First-principles data

## amorphous In-Ga-O with In:Ga = 1:1, In atom (bonded to 5 O; 3.60 Å from the defect) at two interstitial H from a split H2 (charge 0; as one H on metal and a hydroxyl; the metals nearest to either H are In at 1.8 Å, Ga at 2.3 Å, In at 2.7 Å, In at 2.7 Å and In at 2.8 Å)
LAK on r²SCAN geometries results
remark: such values missed their lab check, which had only other elements; a learned potential made the glass
quadrupole coupling C_Q of ¹¹⁵In: -421 MHz

## In-Ga-Zn oxide (amorphous, 1:1:2 metal atomic ratio), In atom (bonded to 6 O at 2.11 to 2.30 Å), undefected host, quenched structure no. 7
LAK on r²SCAN geometries results
remark: such values missed their lab check, which had only other elements; a learned potential made the glass; the sign means little, as η is near 1
quadrupole coupling C_Q of ¹¹⁵In: 98 MHz

## In-Ga-Zn oxide (amorphous, 3:1:1 metal atomic ratio), In atom (bonded to 5 O; 2.71 Å from the defect) at interstitial H (charge +1; as a hydroxyl; nearest metals In at 2.3 Å, In at 2.6 Å, In at 2.7 Å, In at 2.9 Å and In at 3.3 Å)
HSE06 on r²SCAN geometries results
remark: such values missed their lab check, which had only other elements; a learned potential made the glass; includes a lasting rearrangement of the glass
quadrupole coupling C_Q of ¹¹⁵In: -241 MHz

## In-Ga-Zn oxide (amorphous, 1:4:1 metal atomic ratio), In atom (bonded to 5 O; 3.10 Å from the defect) at interstitial H (charge -1; as a hydroxyl; nearest metals Ga at 2.4 Å, Ga at 2.5 Å, Ga at 2.6 Å, Ga at 3.0 Å and In at 3.1 Å)
LAK on r²SCAN geometries results
remark: such values missed their lab check, which had only other elements; a learned potential made the glass; metals trap two of the electrons, and in HSE06 such forms are almost never as stable as charge +1; the sign means little, as η is near 1
quadrupole coupling C_Q of ¹¹⁵In: -129 MHz

## amorphous In-Zn-O with In:Zn = 5:1, In atom (bonded to 6 O; 3.72 Å from the defect) at an O vacancy (charge +2; the missing O was bonded to 3 In; nearest metals In at 2.3 Å, In at 2.5 Å, In at 2.8 Å, In at 3.2 Å and In at 3.2 Å)
HSE06 on r²SCAN geometries results
remark: such values missed their lab check, which had only other elements; a learned potential made the glass
quadrupole coupling C_Q of ¹¹⁵In: -159 MHz

## In-Ga-Zn oxide (amorphous, 1:3:6 metal atomic ratio), In atom (bonded to 5 O; 3.56 Å from the defect) at interstitial H (charge +1; as a hydroxyl; nearest metals Zn at 2.5 Å, Zn at 2.5 Å, Zn at 2.6 Å, Ga at 3.1 Å and In at 3.6 Å)
DFT-r2SCAN results
remark: such values missed their lab check, which had only other elements; a learned potential made the glass; includes a lasting rearrangement of the glass
quadrupole coupling C_Q of ¹¹⁵In: 143 MHz
field-gradient asymmetry η: 0.59

## amorphous In-Ga-Zn oxide (In:Ga:Zn = 2:1:1), In atom (bonded to 6 O; 2.88 Å from the defect) at interstitial H (charge +1; as a hydroxyl; nearest metals In at 2.5 Å, In at 2.5 Å, Ga at 2.5 Å, Ga at 2.5 Å and In at 2.9 Å)
HSE06 on r²SCAN geometries results
remark: such values missed their lab check, which had only other elements; a learned potential made the glass
quadrupole coupling C_Q of ¹¹⁵In: 229 MHz

## amorphous In-Ga-O with In:Ga = 3:1, In atom (with a share of the trapped electrons; neighbours O at 2.07, 2.10, 2.11 and 2.54 Å; nearest metal Ga at 2.67 Å; 1.87 Å from the defect) at an O vacancy holding one H (charge -1; as H on metal; the missing O was bonded to 3 In and 1 Ga; nearest metals Ga at 1.7 Å, In at 1.9 Å, In at 2.4 Å, In at 2.5 Å and In at 3.6 Å)
DFT-r2SCAN results
remark: such values missed their lab check, which had only other elements; a learned potential made the glass; it may ionize in a larger cell; metals trap two of the electrons, and in HSE06 such forms are almost never as stable as charge +1
quadrupole coupling C_Q of ¹¹⁵In: 285 MHz
field-gradient asymmetry η: 0.52

## am-In2O3, In atom (bonded to 6 O at 2.06 to 2.51 Å), undefected host, quenched structure no. 6
LAK on r²SCAN geometries results
remark: such values missed their lab check, which had only other elements; a learned potential made the glass; the sign means little, as η is near 1
quadrupole coupling C_Q of ¹¹⁵In: -237 MHz

## amorphous In-Zn-O with In:Zn = 1:1, In atom (bonded to 6 O; to 5 O without the defect; 2.68 Å from the defect) (the higher in coupling of 2 such) at interstitial H (charge -1; as a hydroxyl; nearest metals Zn at 2.6 Å, Zn at 2.6 Å, In at 2.7 Å, In at 2.7 Å and Zn at 3.0 Å)
HSE06 on r²SCAN geometries results
remark: such values missed their lab check, which had only other elements; a learned potential made the glass; it may ionize in a larger cell; metals trap two of the electrons, and in HSE06 such forms are almost never as stable as charge +1; includes a lasting rearrangement of the glass
quadrupole coupling C_Q of ¹¹⁵In: 301 MHz

## amorphous In-Ga-O with In:Ga = 1:2, In atom (with a share of the trapped electrons; neighbours O at 2.10, 2.10 and 2.14 Å; nearest metal Ga at 2.54 Å; 4.96 Å from the defect) at interstitial H (charge -1; as a hydroxyl; nearest metals Ga at 2.4 Å, Ga at 2.4 Å, Ga at 2.5 Å, In at 2.6 Å and Ga at 3.1 Å)
LAK on r²SCAN geometries results
remark: such values missed their lab check, which had only other elements; a learned potential made the glass; metals trap two of the electrons, and in HSE06 such forms are almost never as stable as charge +1; includes a lasting rearrangement of the glass
quadrupole coupling C_Q of ¹¹⁵In: -330 MHz
field-gradient asymmetry η: 0.72

## amorphous In-Ga-O with In:Ga = 2:1, In atom (bonded to 6 O; 2.30 Å from the defect) at an O vacancy (charge +2; the missing O was bonded to 4 In; nearest metals In at 2.3 Å, In at 2.4 Å, In at 2.5 Å, In at 2.8 Å and In at 3.0 Å)
HSE06 on r²SCAN geometries results
remark: such values missed their lab check, which had only other elements; a learned potential made the glass
quadrupole coupling C_Q of ¹¹⁵In: 259 MHz

## In-Ga-Zn oxide (amorphous, 4:1:1 metal atomic ratio), In atom (neighbours O at 2.04, 2.09, 2.15 and 2.16 Å; H at 1.86 Å; nearest metal Ga at 3.15 Å; 1.86 Å from the defect) at interstitial H (charge -1; as H on metal; nearest metals In at 1.9 Å, In at 2.0 Å, In at 2.7 Å, In at 2.9 Å and In at 3.5 Å)
DFT-r2SCAN results
remark: such values missed their lab check, which had only other elements; a learned potential made the glass; usually not the lowest form at this charge
quadrupole coupling C_Q of ¹¹⁵In: 242 MHz
field-gradient asymmetry η: 0.06

## amorphous In-Ga-Zn oxide (In:Ga:Zn = 3:2:1), In atom (bonded to 5 O; 3.53 Å from the defect) at an O vacancy (charge +2; the missing O was bonded to 4 In; nearest metals In at 2.4 Å, In at 2.4 Å, In at 2.6 Å, In at 2.7 Å and Ga at 3.3 Å)
LAK on r²SCAN geometries results
remark: such values missed their lab check, which had only other elements; a learned potential made the glass; includes a lasting rearrangement of the glass
quadrupole coupling C_Q of ¹¹⁵In: -152 MHz

## amorphous In-Zn-O with In:Zn = 2:1, In atom (bonded to 6 O at 2.09 to 2.55 Å), undefected host, quenched structure no. 7
r²SCAN with semicore states results
remark: such values missed their lab check, which had only other elements; a learned potential made the glass; the sign means little, as η is near 1
quadrupole coupling C_Q of ¹¹⁵In: -169 MHz

## In-Ga-Zn oxide (amorphous, 10:1:1 metal atomic ratio), In atom (bonded to 5 O; to 6 O without the defect; 3.04 Å from the defect) at interstitial H (charge -1; as a hydroxyl; nearest metals Ga at 2.7 Å, Zn at 2.7 Å, In at 2.8 Å, In at 3.0 Å and In at 3.2 Å)
HSE06 on r²SCAN geometries results
remark: such values missed their lab check, which had only other elements; a learned potential made the glass; it may ionize in a larger cell; metals trap two of the electrons, and in HSE06 such forms are almost never as stable as charge +1; includes a lasting rearrangement of the glass; the sign means little, as η is near 1
quadrupole coupling C_Q of ¹¹⁵In: 195 MHz

## In-Ga-Zn oxide (amorphous, 2:1:3 metal atomic ratio), In atom (with a share of the trapped electrons; neighbours O at 2.08, 2.12 and 2.31 Å; nearest metal Zn at 2.61 Å; 1.79 Å from the defect) at an O vacancy holding one H (charge -1; as H on metal; the missing O was bonded to 2 In and 2 Zn; nearest metals Zn at 1.7 Å, In at 1.8 Å, Zn at 2.0 Å, In at 2.4 Å and In at 3.5 Å)
DFT-r2SCAN results
remark: such values missed their lab check, which had only other elements; a learned potential made the glass; it may ionize in a larger cell; metals trap two of the electrons, and in HSE06 such forms are almost never as stable as charge +1
quadrupole coupling C_Q of ¹¹⁵In: -435 MHz
field-gradient asymmetry η: 0.61

## In-Ga-Zn oxide (amorphous, 5:1:6 metal atomic ratio), In atom (bonded to 6 O; 2.87 Å from the defect) at interstitial H (charge +1; as a hydroxyl; nearest metals Zn at 2.4 Å, Zn at 2.4 Å, In at 2.6 Å, Ga at 2.7 Å and In at 2.9 Å)
DFT-r2SCAN results
remark: such values missed their lab check, which had only other elements; a learned potential made the glass
quadrupole coupling C_Q of ¹¹⁵In: -99 MHz
field-gradient asymmetry η: 0.88

## amorphous In-Zn-O with In:Zn = 1:2, In atom (bonded to 6 O; 3.96 Å from the defect) at an O vacancy holding one H (charge +1; as H on metal; the missing O was bonded to 2 In and 2 Zn; nearest metals Zn at 1.9 Å, In at 2.3 Å, Zn at 2.6 Å, In at 2.7 Å and Zn at 3.1 Å)
DFT-r2SCAN results
remark: such values missed their lab check, which had only other elements; a learned potential made the glass
quadrupole coupling C_Q of ¹¹⁵In: -160 MHz
field-gradient asymmetry η: 0.73

## In-Ga-Zn oxide (amorphous, 2:3:1 metal atomic ratio), In atom (bonded to 5 O at 2.07 to 2.24 Å), undefected host, quenched structure no. 4
LAK on r²SCAN geometries results
remark: such values missed their lab check, which had only other elements; a learned potential made the glass
quadrupole coupling C_Q of ¹¹⁵In: 322 MHz

## amorphous In-Ga-Zn oxide (In:Ga:Zn = 2:1:2), In atom (with a share of the trapped electrons; neighbours O at 2.20, 2.21, 2.28, 2.36 and 2.38 Å; nearest metal In at 2.85 Å; 2.12 Å from the defect) at an O vacancy holding one H (charge -1; as H on metal; the missing O was bonded to 2 In and 2 Zn; nearest metals In at 2.0 Å, Zn at 2.0 Å, In at 2.1 Å, Zn at 2.3 Å and Ga at 3.4 Å)
HSE06 on r²SCAN geometries results
remark: such values missed their lab check, which had only other elements; a learned potential made the glass; it may ionize in a larger cell; metals trap two of the electrons, and in HSE06 such forms are almost never as stable as charge +1
quadrupole coupling C_Q of ¹¹⁵In: -261 MHz
field-gradient asymmetry η: 0.81